DFT results

## a-In–Ga–Zn–O with cation ratio In:Ga:Zn = 1:2:1, Ga atom (bonded to 5 O; to 6 O without the defect; 3.73 Å from the defect) at interstitial H (charge -1; as a hydroxyl; nearest metals Zn at 2.3 Å, Zn at 2.4 Å, Zn at 2.6 Å, Ga at 2.8 Å and Ga at 3.5 Å)
LAK on r2SCAN geometries results
remark: such values missed their lab check; a learned potential made the glass; metals trap two of the electrons, and in HSE06 such forms are almost never as stable as charge +1; includes a lasting rearrangement of the glass
NQCC C_Q for Ga-71: 14.8 MHz

## a shorted capacitor of polar (Pca21) HfO2 (001) between Ti-ended TiN(111) electrodes, 8 cation planes thick, rock-salt TiN strained to fit the film, abrupt single-domain model, polarization counted from cubic fluorite, with 1 O removed for each outermost cation at its top interface, polarized toward the top interface
HSE06 band edges on the r2SCAN+rVV10 line-up results
remark: this method missed its lab check; electrons in the film probably pin an interface's barrier
electron Schottky barrier height with polarization pointing away from the interface: 1.47 eV
conduction-band offset from the electrode Fermi level (P toward the interface): 0.73 eV
φ_Bp at the interface where P points from the electrode into the film: 4.63 eV
depth of the valence-band maximum below the electrode Fermi level (P toward the interface): 5.36 eV

## Li+P co-substituted rocksalt AlN (cation-site fractions: 16.7% Li, 16.7% P), σ = 0, single SQS configuration, Al₃₂Li₈P₈N₄₈
r2SCAN+rVV10 results
average QTAIM atomic charge of Al: 2.54 e
average QTAIM atomic charge of P: 3.35 e
average QTAIM atomic charge of Li: 0.88 e
average QTAIM atomic charge of N: -2.40 e

## product-side complex along the gas-phase abstraction path from Nb(CH₃)₃Cl₂ + NH₂ to Nb(CH₂)(CH₃)₂Cl₂ + NH₃, in the doublet electronic state
ωB97X-D3(BJ) results
C–H distance (bond broken in the reaction): 2.77 Å
C-H Mayer bond order (bond broken by the reaction): 0.00
nitrogen–hydrogen distance for the bond that the reaction forms: 1.01 Å
Mayer bond order (MBO) of the N–H bond created during the reaction: 0.96

## polar orthorhombic (Pca21) HfO₂ with Sr on 6.25% of the cation sites and W on 6.25% of the cation sites, σ = 0, single SQS configuration, Hf₂₈Sr₂W₂O₆₄
DFT-PBEsol results
tr(ε^S)/3 (static, relative): 24.9
static relative permittivity ε_r along the long axis a at constant strain: 21.8
static dielectric constant along b at fixed strain: 27.9
low-frequency dielectric constant along [001], the polar axis, at constant strain: 25.1

## bare In0.5Ga0.5As(110), O atom (bonded to Ru, and to 2 In of the surface) of intact adsorbed RuO4, coverage 0.69 per nm²
HSE06 ΔSCF on r2SCAN+rVV10 geometries results
remark: its lab check passed, but had no case like this; the alloy is an ordered stand-in; a bond of the surface opens; less sure, as electrons probably drifted into a level that the hole pulls down
O 1s core ionization energy (relative to the vacuum level of the surface with no adsorbate, calibrated using one experimental peak): 534.73 eV

## cubic diamond (carbon), substitutional tin paired with substitutional beryllium, charge +1, spin 1/2, about Cs symmetry, nucleus: C with 4 C at 1.52 to 1.55 Å, 2.37 Å from the atom with the most spin, mean of 4 alike
DFT-HSE06 results
isotropic ¹³C hyperfine coupling constant: 8.77 MHz
¹³C anisotropic hyperfine parameter b (A∥ = a + 2b): 3.06 MHz
Voronoi spin population of the atom: 0.020 electrons
s-projected spin magnetization within the atom's PAW sphere: 0.002 electrons
integrated p spin density inside the atomic PAW sphere: 0.015 electrons

## amorphous In-Zn oxide (In:Zn = 2:1), O atom (bonded to 3 In and 1 Zn; 3.44 Å from the defect) at interstitial H (charge -1; as a hydroxyl; nearest metals In at 2.5 Å, Zn at 2.5 Å, In at 2.6 Å, In at 2.7 Å and In at 3.0 Å)
HSE06 on r2SCAN geometries results
remark: such values missed their lab check; a learned potential made the glass; it may ionize in a larger cell; metals trap two of the electrons, and in HSE06 such forms are almost never as stable as charge +1; the sign means little, as η is near 1
¹⁷O quadrupolar coupling constant C_Q: -1.44 MHz

## F-43m SiGe containing 3.7×10²⁰ cm⁻³ of Zn_Si defects (1.56% of Si sites), periodically doped ordered alloy, neutral impurities, r2SCAN cell parameters from before doping, excluding SOC
TASK on r2SCAN geometries results
remark: not checked against measurements
E_VBM − E_F (pristine host, rigid bands, equal hole concentration): 0.329 eV
electronic density of states at E_F from the undoped band structure, held rigid with the same number of valence band holes: 3.6e+21 per eV per cm³

## a-In–Ga–Zn–O with cation ratio In:Ga:Zn = 3:1:2, Zn atom (bonded to 4 O; 3.60 Å from the defect) at an O vacancy (charge +2; the missing O was bonded to 1 In, 2 Ga and 1 Zn; nearest metals Zn at 2.2 Å, Ga at 2.3 Å, Ga at 2.4 Å, In at 2.5 Å and Zn at 3.4 Å)
DFT-r2SCAN results
remark: not checked against measurements; a learned potential made the glass; without the cell's charged background, about 0.2 eV higher per unit of positive charge; with the core hole its sign may differ
Zn 1s BE shift (initial state only) vs. mean Zn BE of the defect-free film: -0.07 eV
initial-state zinc 1s core-electron binding energy minus that of the same atom without the defect: 0.06 eV

## a-GaZnO (Ga:Zn = 1:2), O atom (bonded to 4 Zn; 3.63 Å from the defect) at an O vacancy holding two H (charge 0; as two H on metals; the missing O was bonded to 4 Zn; nearest metals Zn at 1.6 Å, Zn at 1.8 Å, Zn at 2.3 Å, Zn at 2.6 Å and Zn at 3.4 Å)
LAK on r2SCAN geometries results
remark: such values missed their lab check; a learned potential made the glass
¹⁷O quadrupolar coupling constant C_Q: 2.85 MHz

## surface reaction CH₂CHCH* → CHCHCH* + H* on nickel-terminated δ-Ni₂Si(100) (axes b < a < c) precovered with 15.3 silicon atoms/nm², cell cross-section 1.05 nm^2
harmonic transition-state theory on r2SCAN+rVV10//rev-vdW-DF2 results
remark: the same calculation in rev-vdW-DF2 missed its lab check on clean surfaces' barriers
log10 k_b (s⁻¹ per site, unit coverages) at 300 °C: 2.0

## HfO2 (Pca21), interstitial O, net spin 1 μB at charge -1 and 0 μB at charge -2
DD-r2SCAN results
remark: one charge is never the lowest (negative U); such values missed their lab check
photoluminescence linewidth at 0 K for recombination of a conduction-band electron with the defect in charge state -1: 0.65 eV
free-to-bound emission linewidth at 0 K (hole capture in charge state -2): 0.52 eV

## an extra Pt atom in amorphous Si3N4, charge -1, Fermi level at mid-gap, mean over cells' lowest sites
HSE06 on r2SCAN geometries results
remark: not checked against measurements; a learned potential made the glass; the guest binds to a flaw of the glass in some cells; charge or spin leaves the guest in some cells; the glass settled further in some cells
E_sol vs. isolated Pt atom: -2.88 eV

## clean GaAs(111)A-2×2, reaction Ga(C2H5)3(g) → Ga(C2H5)2* + C2H5* (dissociative adsorption; Ga(C2H5)2 goes to the As atom and C2H5 to the Ga atom) at two bonded surface atoms (bare Ga and bare As), 1.66 nm² cell
r2SCAN+rVV10 results
remark: this method missed its lab check on barriers
activation barrier from the adsorbed state: 0.09 eV
transition-state energy relative to the separated reactants: -0.81 eV
reverse activation energy: 0.77 eV
energetic span of the reaction path (largest rise from any state to a later one): 0.09 eV

## vacuum-separated ZrO₂ (1̄11) slab containing 6 cation layers and constructed from the monoclinic structure (space group P21/c), 2 substitutional Ga (Zr site, second cation layer) and 1 V_O per 44 Å² supercell, clean slab
r2SCAN+rVV10 results
remark: this method missed its lab check
E_seg(Ga) vs. slab center, negative means segregation is favored: -0.302 eV per Ga

## aqueous [Mn(C2H8N2)(OH)(H2O)2]⁺, distorted trigonal bipyramidal, sextet, ligand bound by 2 amine N; ligand, in any protonation state: ethylenediamine
B3LYP-D4/C-PCM with no outer waters results
O–H bond length for the most positively charged H: 0.971 Å
vibrational zero-point energy: 454.4 kJ mol⁻¹
coordination number of Mn: 5

## Ge–O bond cleavage in Ge(OH)₃-OGe(OH)₃ (a cluster model of GeO₂) by F⁻ in aqueous solution, 1 M etchant, 6 more waters treated explicitly, associative channel, distinct from the lowest-lying path found
ωB97M-V/SMD//B3LYP-D4 results
remark: this method missed its lab check
activation free energy at 25 °C (largest rise from the reactants or any earlier minimum): 63.8 kJ mol⁻¹

## baddeleyite (zirconia), nitrogen on the oxygen site paired with lanthanum on the zirconium site, charge +3, spin 1/2, on the O site with 3 Zr at a mean 2.09 Å, about C1 symmetry, nucleus: Zr with 7 O at 2.02 to 2.30 Å and 1 N at 2.58 Å, 2.58 Å from the atom with the most spin
PBEsol on HSE06 geometries results
remark: the sign means little, as η is near 1
quadrupole interaction constant eQV_zz/h for zirconium-91: -36.2 MHz

## rutile-TiO₂(110), adsorbate-free, reaction H2S → SH* + H* (dissociative adsorption), periodic surface cell, 1.15 nm²
transition-state theory on ωB97M-V//r2SCAN+rVV10 results
remark: r2SCAN+rVV10 missed its lab check on barriers; sensitive to the slab's thickness
log10 k (s⁻¹) for barrier crossing from the adsorbed state, 100 °C: 9.2
log10 k (s⁻¹) for barrier crossing from the adsorbed state, 200 °C: 9.8
log10 k (s⁻¹) for barrier crossing from the adsorbed state, 300 °C: 10.2
log10 k (s⁻¹) for barrier crossing from the adsorbed state, 400 °C: 10.5

## the aqueous oxidation of the Al-As bond of AlCl2(H2O)-AsH2 (a cluster model of AlAs) by H2O2, 3 further explicit waters, etchant at 1 mol/L, multistep oxidation
ωB97M-V/C-PCM//B3LYP-D4 results
remark: this method missed its lab check; B3LYP-D4 and ωB97M-V disagree, so the saddle may be misplaced; probably too high, as this functional overestimates saddles with a long O-O bond; the metal has fewer neighbors than in many solids, so may react far more easily than its film; the metal may hold too few waters; ωB97M-V's barriers on metals are below measured ones
activation free energy at 25 °C (largest rise from the reactants or any earlier minimum): 89.8 kJ mol⁻¹
log10 of the reaction rate per bond in 1/s from the Eyring equation at 25 °C with 1 M etchant: -2.9

## the reaction Al(CH3)3* → Al(CH3)2* + CH3* on Al/Ni-terminated NiAl(110) precovered with 2.4 dmap per nm², 1.64 nm² cell, dmap: 1-dimethylamino-2-propoxide
RPBE//rev-vdW-DF2 results
remark: the layer has a lower arrangement that the search missed; the saddle has no imaginary mode on a rigid slab; any barrier to entering the layer is left out
TS energy vs. gas-phase reactant: 1.27 eV

## reaction MoO2(acac)2* + O* → MoO2(acac)* + CH3C(O)2CHC(CH3)O* on Mo(321), acac: acetylacetonate
RPBE//rev-vdW-DF2 results
remark: this method puts whole depositions too far uphill
ΔE of reaction with adsorbates at infinite separation: -0.43 eV

## zinc blende ZnSe, gallium on the zinc site, q = +1
DFT-HSE06 results
nearest-neighbor Ga–Se distance (4 Se atoms): 2.44 Å
harmonic gallium–selenium stretch constant for the 4 closest selenium atoms: 5.4 eV/Å²

## α-cristobalite SiO₂(101) surface with 4.9 single silanol groups per nm², band of the Si-O stretch of OH bonded to Si (2 modes per cell) at the reacting site before the step Hf-O-H* + SiCl4 → Hf-O-SiCl3* + HCl (earlier: HfCl4 binds at O-H and loses Cl as HCl, then H2O replaces the grafted group's Cl with OH, releasing HCl (three times)), supercell cross-section 1.6 nm²
DFT-PBEsol results
remark: such values missed their lab check in r2SCAN+rVV10
harmonic freq. (intensity-weighted avg.): 942 1/cm

## ordered In₀.₂₅Al₀.₇₅As (P4̄3m), sodium interstitial, ordered alloy, elemental reference states for all atomic chemical potentials
DFT-HSE06 results
remark: a lower state may be missing; not checked against measurements
formation energy with the Fermi level at midgap: 0.72 eV
defect charge state q (E_F at midgap): 1 e
charge-state +1 formation energy (E_F at the VB maximum): -0.36 eV

## the reaction Mo((CH3)3CNH)((CH3)3CN)N* + H* → Mo((CH3)3CN)N* + (CH3)3CNH2* on Mo/N-terminated β-Mo2N(001)
rev-vdW-DF2 results
remark: this method missed its lab check; the barrier may be far too high, as the path may not begin at the reactant's lowest pose; only an estimate, as no saddle converged
activation energy relative to the separately adsorbed reactants: 1.96 eV

## wurtzite GaN (P63mc), Li on Ga's site next to O on N's site, charge 0, spin 1/2, about Cs symmetry, nucleus: Ga with 4 N at 1.93 to 1.95 Å, 1.94 Å from the atom with the most spin
DD-PBE0 on HSE06 geometries results
nuclear quadrupole coupling constant (NQCC) of gallium-69: 11.7 MHz
Voronoi spin population of the atom: -0.004 electrons

## the reaction Ru(chd)(CO)3* → Ru(cyclo[CH2CHCHCHCHCH])(CO)3* + H* on Al-terminated RuAl(100) precovered with 22.3 Ru per nm², 1.61 nm² cell, chd: 1,3-cyclohexadiene
harmonic transition-state theory on optB88-vdW//rev-vdW-DF2 results
remark: the same calculation in rev-vdW-DF2 missed its lab check on clean surfaces' barriers; the surface itself rearranges; the layer rearranges into a higher form than its reference, and a lower one may exist; an adsorbate's ring lies on the surface, and has nearly left its metal; it may split as it lands; the program warned about an electronic state; the search may have missed a lower arrangement of the layer; may be too fast, as any rise to the separated fragments isn't counted; further bonds break past the saddle
log10 of the forward rate coefficient in s⁻¹ at 200 °C: 10.3
log10 of the forward rate coefficient in s⁻¹ at 300 °C: 10.7
log10 of the forward rate coefficient in s⁻¹ at 400 °C: 11.0

## SiMe4 adsorbed on fluorinated rutile SnO2(110), with 4.7 terminal F and 4.7 bridging F per nm², coverage 0.78 per nm², reacted: split into SiC2H6 (on F) and C2H6 (unbound), 2 Si-C bonds opened and 1 C-C bond formed
RPBE-D3//r2SCAN+rVV10 results
remark: not checked against measurements; electrons probably enter the slab's conduction band, so it's sensitive to the cell and method; depends on the slab's thickness; other products may be lower
energy of reactive adsorption from the gas phase, negative for exothermic adsorption: -2.83 eV

## SnS-structured monolayer SiS, with the ferroelectric distortion removed, ferroelectric-phase lattice kept
HSE06 on r2SCAN+rVV10 geometries results
remark: not checked against measurements
relative energy (polar phase set to zero): 1516.39 meV per 4-atom cell

## polar orthorhombic (Pca21) Hf₀.₅Zr₀.₅O₂ with Ba on 6.25% of the cation sites and W on 6.25% of the cation sites, σ = 0, single SQS configuration, Hf₁₄Zr₁₄Ba₂W₂O₆₄
DFT-r2SCAN results
remark: not checked against measurements
lattice constant a: 5.345 Å
unit-cell parameter b: 5.113 Å
c-axis lattice constant: 5.139 Å